Computed values

hydroxylated α-cristobalite SiO₂(101) (single silanols, 4.9 OH/nm²), C atom (in C12H34N4Zr; bonded to 3 H and C; C-C 1.52 Å) of reacted Zr(NEtMe)4 (turned into C12H34N4Zr (with H2 from the slab, on O)), θ = 0.61 nm⁻²
functional: r2SCAN+rVV10
remark: other products may be lower
r(C-H): 1.09 Å
z coordinate relative to the highest non-hydrogen atom of the slab without adsorbate: 2.9 Å